DFT results

Q: What does HSE06+D3(BJ) give for YHBrI (R3m, rhombohedral)?
A: The bulk modulus is 33 GPa.

Q: What does HSE06 give for LiYAuGa intermetallic (F-43m, cubic)?
A: The bulk modulus is 65 GPa.

Q: What does PET-OMat-S (machine-learned potential) give for CdZn3STe3 (Amm2)?
A: The bulk modulus is 45 GPa.

Task: estimate the PET-OMat-S (machine-learned potential) result for YScAsTe (R3m, rhombohedral).
Answer: bulk modulus 69 GPa